Calculated properties

- 4H-silicon carbide, Re at the Si position (Re_Si), 4H polytype, charge +1, spin 1, on the quasi-cubic site of Si, about C3v symmetry, nucleus: Si with 4 C at 1.88 to 1.90 Å, 3.16 Å from the atom with the most spin, mean of 9 alike: HSE (remark: the isotropic part lacks core polarization) ²⁹Si principal hyperfine coupling constant (smallest in magnitude) -22.2 MHz, ²⁹Si hyperfine parameter A2 (principal values ordered by magnitude) -22.3 MHz, largest-magnitude principal value of the ²⁹Si hyperfine tensor -28.8 MHz
- sp²-bonded amorphous BN, reaction B-N + H2S → B-SH + H-N of one molecule with one B-N bond, at one 1.41 Å bond picked for a low transition state, with the attacked B bonded to 3 N, and the leaving N to 3 B at angles of 112° and 123° to the bond: r2SCAN+rVV10 (remark: the glass is a bond-switching model; other bonds change too; the attacked bond doesn't fully break) ΔZPE of reaction (vs. free molecule + bare glass) 0.20 eV
- low-cristobalite SiO₂(101) (single-silanol coverage: 4.9 nm⁻²), band of the rock of CH3 bonded to Si (mixed with the motion of the slab's own bonds; the 3rd highest in wavenumber of 3 such; one mode per cell) at the reacting site after the step O-H* + SiMe3(NMe2) → O-SiMe3* + HNMe2, 1.6 nm² cell: r2SCAN+rVV10 (remark: not checked against measurements; the product may have lower forms; less sure, as it couples to atoms that were held) absolute IR intensity A per cell (E-field perpendicular to the surface) 4.3 km/mol
- reaction [WO₂(C₂H₄NO₂)(C₂H₅NO₂)(OH)](aq) ⇌ [WO₃(C₂H₄NO₂)(C₂H₅NO₂)]⁻(aq) + H⁺(aq), ligand, in any protonation state: glycinate: PBE0-D3(BJ)/SMD//B3LYP-D4 with 12 explicit outer waters (remark: the same calculation in ωB97M-V/SMD missed its lab check; the method's mean absolute error on like measurements is 2.2 log units) dissociation constant (pKa, 25 °C) 0.1
- P21/c Hf₀.₅Zr₀.₅O₂ with 6.25% of the cations replaced by Tm, charge-balanced by O vacancies at 1.56% site concentration, stress-free, one quasi-random Hf15Zr15Tm2O63 cell: HSE06 on r2SCAN+rVV10 geometries (remark: not checked against measurements) E − E_Pca2_1 -59.6 meV per formula unit
- the product complex of the gas-phase ligand exchange IrCl3 + AlH(CH3)2 → IrHCl2 + Al(CH3)2Cl, triplet: r2SCAN-D4//ωB97X-D3(BJ) (remark: not checked against measurements; strong spin-orbit coupling is left out) enthalpy relative to the separated reactants at 298 K -309.5 kJ/mol
- adsorbate-free Co(0001), band of the C-C stretch of CH3 bonded to C (mixed with the rock of CH3 bonded to C; skeletal bend at S bonded to C and three Co; one mode per cell) at the reacting site after the step EtSH → SEt* + H* (EtSH dissociates at a bond to H), 0.8 nm² cell: r2SCAN+rVV10 (remark: the product may have lower forms) relative contribution of the named vibration to the band 61 %
- a free-standing (111) film of 6 cation layers cut from monoclinic (P21/c) HfO2, bare, doped with 2 N for O and 1 O vacancy per 49 Å² cell, dopants in the outermost cation layer: one-shot HSE06 on r2SCAN+rVV10 orbitals and geometries (remark: not checked against measurements; the k-mesh can miss a band edge) ionisation energy I for the face near the dopant sites 6.75 eV, ionization potential on the side away from the dopants 7.47 eV, electron affinity of the surface near the dopants 1.98 eV, depth of the conduction band minimum below the vacuum level of the far face 2.69 eV, theoretical Eg (counting any surface states) 4.78 eV
- hydroxylated wurtzite ZnO(0001), with 5.6 bridging OH per nm², surface O atom (bonded to H and 3 Zn; 0.1 Å above the adsorbate-free surface's top heavy atom) beside intact adsorbed iPrOH, coverage 0.92 per nm²: r2SCAN ΔSCF on r2SCAN+rVV10 geometries (remark: the slab has an unscreened polarization field; at best metastable, as a reacted form is lower; a bond of the surface opens) O 1s final-state shift vs. the substrate line 1.04 eV
- Ir atom dissolved interstitially in amorphous MgAl₂O₄, charge 0, mean over cells' lowest sites: r²SCAN (remark: this method missed its lab check; a learned potential made the glass) distance between Ir and the closest atom 2.03 angstrom
- a-InGaZnO (In:Ga:Zn = 2:1:1), O atom (bonded to 1 In, 1 Ga and 2 Zn; to 1 In, 1 Ga and 1 Zn without the defect; 3.44 Å from the defect) at interstitial H (charge -1; as a hydroxyl; nearest metals Ga at 2.4 Å, In at 2.5 Å, Ga at 2.7 Å, Zn at 2.7 Å and In at 2.7 Å): r²SCAN (remark: such values missed their lab check; a learned potential made the glass; metals trap two of the electrons, and in HSE06 such forms are almost never as stable as charge +1; includes a lasting rearrangement of the glass) ¹⁷O quadrupole coupling C_Q (eQV_zz/h) 3.46 MHz, EFG asymmetry parameter η 0.21
- indium phosphide (InP) (F4̄3m), Bi_P substitutional defect at a 30° Shockley partial with In core, Burgers vector 1/6⟨112⟩, line along ⟨110⟩, glide plane (111), core structure: glide set, with its core atoms paired along the line, one defect per 16.7 Å of line: r²SCAN shortest bond length of Bi at the dislocation core in the 0 charge state 2.80 angstrom, Löwdin Q(Bi), core site, charge state 0 -0.05 e, distance from the dislocation core center to the most stable site, q = 0 3.6 angstrom, percentage excess in Voronoi volume, in the pristine core, at its preferred site in charge state 0 3.9 %
- elementary step SiH₂I₂* → SiHI₂* + H* on the Ni/Si-terminated NiSi(111) surface precovered by 0.6 iPr-dad nm⁻², 1.54 nm² cell, iPr-dad: 1,4-diisopropyl-1,4-diazabutadiene: harmonic transition-state theory on rev-vdW-DF2 (remark: this method missed its lab check on clean surfaces' barriers; a lower path, on which other bonds change too, may exist; further bonds break past the saddle) log₁₀(k_−1/s⁻¹), reverse step, per site with θ = 1 for each reacting adsorbate, T = 300 °C 2.6, log10 γ (reaction probability per gas-phase collision with the surface, no blocking by the layer, 300 °C) 0.0
- amorphous In-Ga oxide (In:Ga = 1:2), Ga atom (bonded to 4 O; 3.54 Å from the defect) at an O vacancy with one H 2.7 Å away (charge -1; as H on metal; the missing O was bonded to 1 In and 2 Ga; the metals nearest to the vacant site are Ga at 0.8 Å, In at 2.3 Å, Ga at 2.8 Å, Ga at 3.2 Å and Ga at 3.5 Å): HSE06 on r2SCAN geometries (remark: such values missed their lab check; a learned potential made the glass; metals trap two of the electrons, and in HSE06 such forms are almost never as stable as charge +1) gallium-71 quadrupolar coupling C_Q 27.7 MHz
- As dangling bond (backed by two Ga and one In) with S in place of the As near the interface of Al2O3 on In0.5Ga0.5As(110), 0.6 Å into the In0.5Ga0.5As from interface 1, the upper (110) face of In0.5Ga0.5As against Al2O3: HISS (remark: one site in one model; one charge is only metastable; the carrier is trapped on other atoms nearby; the same calculation in HSE06 missed its lab check) +1/0 CTL relative to the In₀.₅Ga₀.₅As VBM -0.11 eV
- a-InGaZnO (In:Ga:Zn = 4:2:3), O atom (bonded to 1 In and 2 Ga; 3.73 Å from the defect) at an O vacancy with one H 2.2 Å away (charge -1; as H on metal; the missing O was bonded to 2 In and 2 Ga; the metals nearest to the vacant site are In at 1.5 Å, Zn at 1.7 Å, In at 2.3 Å, Ga at 2.8 Å and Ga at 3.7 Å): r²SCAN (remark: not checked against measurements; a learned potential made the glass; metals trap two of the electrons, and in HSE06 such forms are almost never as stable as charge +1; without the cell's charged background, about 0.2 eV higher per unit of positive charge; with the core hole its sign may differ) initial-state O 1s core-level shift (CLS) from the mean O binding energy in the defect-free film -0.54 eV, ΔEB(O 1s, initial state) with respect to the same site in the defect-free cell -0.14 eV
- OH⁻-induced Si-H bond rupture in the SiH₂(GeH₃)-H cluster of SiGe, with N(CH₃)₄⁺, in water, 3 further explicit waters, etchant at 1 mol/L, its parts already together, associative path: LC-ωPBE-D3(BJ)/SMD//B3LYP-D4 (remark: this method missed its lab check) activation free energy at 25 °C (largest rise from the reactants or any earlier minimum) 76.9 kJ/mol, base-10 logarithm of the per-bond Eyring rate in s⁻¹ at 25 °C and a pre-associated etchant concentration of 1 mol L⁻¹ -0.7
- the reaction MoO2Br2* → MoO2Br* + Br* on Mo(110) precovered with 14.3 Zn per nm², 1.12 nm² cell: harmonic transition-state theory on r2SCAN+rVV10//rev-vdW-DF2 (remark: the same calculation in rev-vdW-DF2 missed its lab check on clean surfaces' barriers; may be too fast, as any rise to the separated fragments isn't counted) log10 of the forward rate constant in s⁻¹ at 200 °C 12.5, log10 of the forward rate constant in s⁻¹ at 300 °C 12.5, log10 of the forward rate constant in s⁻¹ at 400 °C 12.5
- gas-phase ligand exchange Ti(CH3)2Cp2 + SiH3N(CH3)2 → Ti(N(CH3)2)(CH3)Cp2 + SiH3CH3: ωB97M-V//ωB97X-D3(BJ) (remark: not checked against measurements) ΔH‡(298 K) relative to separated reactants on the singlet surface 160.1 kJ/mol
- Ar diffusion along the Σ11 (113)[1-10] symmetric tilt grain boundary in fcc Rh: RPBE (remark: the same calculation in r2SCAN missed its lab check) energy difference between substitutional Ar and the most stable state of Ar there 0.33 eV, energy of the Ar_Rh–V_Rh pair relative to the most stable Ar state there 0.00 eV
- amorphous indium-zinc oxide (1:3 In:Zn), O atom (bonded to 4 Zn; 2.95 Å from the defect) at an O vacancy holding one H (charge +1; as H on metal; the missing O was bonded to 1 In and 3 Zn; nearest metals Zn at 1.7 Å, Zn at 2.2 Å, In at 2.2 Å, Zn at 2.5 Å and Zn at 3.2 Å): HSE06 on r2SCAN geometries (remark: such values missed their lab check; a learned potential made the glass) ¹⁷O quadrupole coupling C_Q (eQV_zz/h) 1.34 MHz
- interstitial H in amorphous In-Sn-Zn oxide (In:Sn:Zn = 1:1:1), 150-atom sample no. 6: DD-PBE0 + transition-state theory with r2SCAN prefactors (remark: a learned potential made the glass; the activation energy is too high, to judge by measurements on In-Ga-Zn oxides) log10 of the defect diffusion coefficient in cm²/s for charge state +1 at 100 °C -20.0, log10 of the defect diffusion coefficient in cm²/s for charge state +1 at 200 °C -16.0, log10 of the defect diffusion coefficient in cm²/s for charge state +1 at 300 °C -13.4, log10 of the defect diffusion coefficient in cm²/s for charge state +1 at 400 °C -11.6
- a-InGaZnO (In:Ga:Zn = 1:3:6), O atom (bonded to 3 Zn; 2.77 Å from the defect) at an O vacancy holding one H (charge -1; as H on metal; the missing O was bonded to 1 Ga and 3 Zn; nearest metals Zn at 1.5 Å, Ga at 1.7 Å, Zn at 2.0 Å, Zn at 2.3 Å and Ga at 3.5 Å): r²SCAN (remark: such values missed their lab check; a learned potential made the glass; metals trap two of the electrons, and in HSE06 such forms are almost never as stable as charge +1) ¹⁷O quadrupole coupling C_Q (eQV_zz/h) 4.48 MHz, EFG asymmetry parameter η 0.15
- solid Pt(C9H12F6NO2)2 (C9H12F6NO2 has SMILES COCCN=C(C)CC([O-])(C(F)(F)F)C(F)(F)F), molecular crystal, space group P-1, 1 formula unit per primitive cell, hypothetical packing copied from the Pd analogue: r2SCAN-D4//rev-vdW-DF2 (remark: the same calculation in rev-vdW-DF2 missed its lab check on differences between like compounds) ΔE_sub (static, no vibrations) 154.5 kJ/mol, ΔH_sub(298 K) 148.7 kJ/mol, ΔE_disp (D4 part of the static sublimation energy) 87.5 kJ/mol
- reaction cyclo[CH2CH2CH2CHCHCH]* → chd* + H* on Si-terminated hexagonal MoSi2(10-11), chd: 1,3-cyclohexadiene: RPBE//rev-vdW-DF2 energy barrier for the surface reaction from the adsorbed initial state 1.17 eV
- 2H-molybdenum disulfide (P6₃/mmc), Se at the S position next to the H interstitial (Se_S–Hᵢ), 2H polytype, at the measured lattice, charge -1, Cs symmetry, local vibrational mode: the 2nd highest of 3, a bend or wag of H across its bond to S: r²SCAN kinetic energy distribution (KED) fraction for the H atom in the defect 0.97, mode kinetic energy fraction on S at 1.44 Å from the defect's H 0.02, angle between the c axis and the displacement of the defect H atom 38 degrees
- amorphous InGaZnO4 with 6.9 OH per nm², band of the O-H stretch of OH bonded to Ga (one mode per cell) at the reacting site after the step O-AlCl2* + H2O → O-AlCl(OH)* + HCl (earlier: AlCl3 monomer binds at O-H and loses Cl as HCl), 1.2 nm² cell: rev-vdW-DF2 (remark: not checked against measurements; one small patch, and a learned potential made the glass; the product may have lower forms) absolute IR intensity A per cell (E-field perpendicular to the surface) 9.7 km/mol
- amorphous Ga-Zn oxide (Ga:Zn = 1:1), Ga atom (bonded to 4 O at 1.82 to 1.88 Å) (the higher in coupling of 2 such), defect-free, quenched sample 7: LAK on r2SCAN geometries (remark: such values missed their lab check; a learned potential made the glass) gallium-71 quadrupolar coupling C_Q 24.6 MHz
- a-InGaZnO (In:Ga:Zn = 4:1:1), O atom (bonded to 1 In and 2 Zn at 1.90 to 2.07 Å), defect-free, quenched sample 6: LAK on r2SCAN geometries (remark: such values missed their lab check; a learned potential made the glass) ¹⁷O quadrupole coupling C_Q (eQV_zz/h) 4.70 MHz
- aqueous HF cleavage of the B-N bond of the B(NH₂)₂-NHB(NH₂)₂ cluster, a model of boron nitride, 3 further explicit waters, etchant at 1 mol/L, associative path: LC-ωPBE-D3(BJ)/SMD//B3LYP-D4 (remark: this method missed its lab check; in ωB97M-V/SMD it lies below a neighboring minimum, so is no barrier from that side) relative free energy of the second transition structure (H transfer) at 25 °C, with the sum of the isolated reactants set to zero 18.3 kJ/mol, ΔG(separated reactants → H-transfer TS3) at 25 °C 16.1 kJ/mol
- Si(NH₂)₂(OH)-NHSiH₃ + HF reaction in water (Si–N bond breaking, silicon nitride cluster model), 1 further explicit water, etchant at 1 mol/L, associative path: LC-ωPBE-D3(BJ)/SMD//B3LYP-D4 (remark: this method missed its lab check; the change with temperature is unreliable; probably overstates the barrier, as another protonated group would leave first; ωB97M-V's Si-N barriers are far below those from measured etch rates) log10 of the Eyring rate constant per bond (s⁻¹) at 80 °C and 1 M etchant 1.7
- ruthenium (Ru) (P6₃/mmc), randomly distributed substitutional S on Ru sites, 12.0 per 100 lattice sites, atoms at rest, averaged over directions: PBEsol + Kubo-Greenwood (remark: many defects may have changed form on relaxing) ρ0 73.5 μΩ-cm, concentration-normalised residual resistivity of the defects 6.1 μΩ cm per % of sites